Simulation summary

rev-vdW-DF2 predicts that orthorhombic ScBN2 (space group Amm2) has an average volume per atom of 10 Å3/atom.
GGA-PBE predicts that monoclinic TiSi2O6 (space group C2) has a directional harmonic mean hole mass ⟨1/m_h*⟩⁻¹ of 2.622 m₀.